* InCdBiBr5Cl [P1]: hybrid DFT (HSE06) density 4.379 g/cm³, average nearest-neighbor distance ⟨d_NN⟩ 2.807 Å, cell parameter a 7.268 Å, lattice constant b 7.222 Å, c-axis length 7.222 Å, average bond length from Cl to its 2 closest atoms 2.707 Å